Simulation summary

Crystal; Space group; Functional; Remark; Result
Br6InSn2Tl; R3, no. 146; r²SCAN+rVV10; -; "number of electrons in occupied 6s states per Tl atom 2.0; Tl 6s-band center vs. VBM (occupied states) -3.87 eV; number of electrons in occupied 6p states per Tl atom 0.8; number of electrons in occupied 5s states per In atom 1.9; In 5s-band center vs. VBM (occupied states) -2.12 eV; number of electrons in occupied 5p states per In atom 0.8"
MgMn2S4; P2/m, no. 10; r2SCAN; -; elastic constant C46 3.6 GPa
AgSn5; Cmmm; r2SCAN; -; "ε2 at 0.5 eV excluding the intraband (Drude) term 132; ε2 at 0.75 eV excluding the intraband (Drude) term 74; ε2 at 1 eV excluding the intraband (Drude) term 58; ε2 at 1.25 eV excluding the intraband (Drude) term 51; ε2 at 1.5 eV excluding the intraband (Drude) term 48; ε2 at 2 eV excluding the intraband (Drude) term 26"
CoFe3P4; Pm, no. 6; r2SCAN; -; density of states at the Fermi energy 0.19 per eV per atom
CGeMn3; I4/mcm, no. 140; r2SCAN; -; "number of electrons in occupied 2p states per C atom 3.5; occupied C 2p band centre relative to EF -4.82 eV"
Ca2N4NbZr; P2/m, no. 10; r2SCAN; -; "elastic shear modulus 143 GPa; Young modulus 342 GPa; negative ratio of transverse to axial strain 0.20; mass per unit volume 5.26 g/cm^3; bulk modulus −V(∂P/∂V) 190 GPa; universal anisotropy 0.05"
FeMnZn; I4mm, no. 107; r2SCAN; -; "reflectance at 450 nm 52 %; reflectance at 550 nm 54 %; reflectance at 633 nm 56 %; reflectance at 650 nm 56 %"
K4MnRu4(CO3)8·8H2O; P-1; r²SCAN+U+rVV10; -; "mean Bader atomic volume of potassium 19.4 Å^3; mean Bader atomic volume of manganese 10.2 Å^3; mean Bader atomic volume of ruthenium 12.4 Å^3; mean Bader atomic volume of hydrogen 1.9 Å^3; mean Bader atomic volume of carbon 3.4 Å^3; mean Bader atomic volume of oxygen 15.8 Å^3"
Ba2H2O34PdS10; P-1, no. 2; r²SCAN shifted to the HSE06 gap; -; "threshold energy for direct absorption of 1 per micrometer 5.02 eV; calculated absorption onset relative to the band gap 1.20 eV; threshold energy for direct absorption of 10 per micrometer 5.13 eV; absorption coefficient at 589 nm from direct transitions 0.00 per μm; limiting efficiency of a 0.5-micrometre-thick solar cell based on the direct absorption spectrum 0.0 %"
O4PrTa; P21/c, no. 14; GW (G₀W₀@r²SCAN); 4f levels left out; "calculated Eg (direct) 5.72 eV; quasiparticle weight at the valence band maximum 0.76; spectral weight of the quasiparticle peak at the CBM 0.81; calculated band gap with SOC 5.55 eV; calculated spin-orbit-corrected direct band-gap energy 5.63 eV"
Sc3Au4Al7; C2/m; r2SCAN; -; elastic constant C46 -3.1 GPa
Ba2Pd7In12; P-6; r2SCAN; -; "unscreened plasma frequency 3.46 eV; vF,rms 5.15 ×10⁵ m/s; electrical resistivity times electron MFP 23.1 ×10⁻¹⁶ Ω m²; lowest free-carrier plasma energy 2.27 eV; plasma frequency along the direction where it is highest 5.06 eV; ρλ product along the best axis 11.6 ×10⁻¹⁶ Ω m²"
Ge2LaMgRh; I-4m2, no. 119; r2SCAN; -; "color coordinate L* 75; CIELAB a* -2; b* (CIELAB color) 3; CIELAB chroma C* 3"
Eu5Si3; I4/mcm, no. 140; r2SCAN; -; "(ρλ)_max (worst transport axis) 121 ×10⁻¹⁶ Ω m²; current spin polarization -11 %"
Ge3La2MnPd4; P-4m2, no. 115; r2SCAN; -; "elastic shear modulus 31.3 GPa; Young modulus 86.0 GPa; negative ratio of transverse to axial strain 0.37; mass per unit volume 8.29 g/cm^3; bulk modulus −V(∂P/∂V) 111 GPa; universal anisotropy 1.2"
Ag2Au8Sn; C2/m, no. 12; r2SCAN; -; (ρλ)_max (worst transport axis) 15.4 ×10⁻¹⁶ Ω m²
Br2Cl6K3Nb; C2/m, no. 12; HSE06; -; "calculated Eg (direct) 1.89 eV; calculated band gap with SOC 1.74 eV; calculated spin-orbit-corrected direct band-gap energy 1.74 eV"
Rb2CrSe3; Cmcm; r²SCAN+rVV10; -; "Vzz at the Rb nucleus 4.04 ×10²¹ V/m²; Rb quadrupolar asymmetry parameter ηQ 0.63; magnitude of CQ(Rb) 13.0 MHz; highest ν_NQR(Rb) 6.94 MHz; Vzz at the Cr nucleus 5.35 ×10²¹ V/m²; Cr quadrupolar asymmetry parameter ηQ 0.09"
HgSnBi2; Pmmn; HSE06; -; calculated E_gap 0.00 eV
Mg4Rh5W; P4/mmm, no. 123; r2SCAN; -; "energy width ΔE of the hyperbolic window 0.00 eV; mean imaginary part of the interband dielectric function from 800 to 2500 nm 36"
C16H12N6O2; P21/c, no. 14; r²SCAN+rVV10; -; "mean Bader atomic volume of carbon 9.0 Å^3; mean Bader atomic volume of hydrogen 6.1 Å^3; mean Bader atomic volume of oxygen 13.3 Å^3; mean Bader atomic volume of nitrogen 15.6 Å^3"
ErPdSn; P-62m, no. 189; r2SCAN; -; "Er 5d projected DOS at the Fermi level (states/eV per Er atom) 0.39; Pd 4d projected DOS at the Fermi level (states/eV per Pd atom) 0.13; Sn 5s projected DOS at the Fermi level (states/eV per Sn atom) 0.034; Sn 5p projected DOS at the Fermi level (states/eV per Sn atom) 0.25"
AgF6RhTl; P312, no. 149; r2SCAN; -; effective mass of electrons 11.00 mₑ
Ti4NbAu3; P4/mmm; r2SCAN; -; calculated band gap with SOC 0.00 eV
MgPrSi2; I41/amd, no. 141; r2SCAN; -; "Pr 5d projected DOS at the Fermi level (states/eV per Pr atom) 0.34; Si 3p projected DOS at the Fermi level (states/eV per Si atom) 0.15"
Ca3Ga2Sn4; C2/m, no. 12; r2SCAN; -; elastic constant C46 6.7 GPa
AuCa2P2Pd; P-6m2, no. 187; r2SCAN; -; calculated E_gap 0.00 eV
Cs3K2OsO6; C2/m; r2SCAN; -; atomic volume 19.5 Å³/atom
AgAl; Pmmn, no. 59; r2SCAN; -; "color coordinate L* 87; CIELAB a* -1; b* (CIELAB color) -2; CIELAB chroma C* 3"
CoLa8Rh2; C2/m, no. 12; r2SCAN; -; "saturation magnetic polarisation Js 0.020 T; spin polarisation P(EF) -16 %"
Ca2InPt2; Immm, no. 71; r2SCAN; -; bulk elastic modulus 83 GPa
CuMgV2O7; P2/c; r2SCAN; -; "shortest V–O bond length 1.65 Å; shortest Cu–O bond length 1.90 Å; shortest Mg–O bond length 2.02 Å"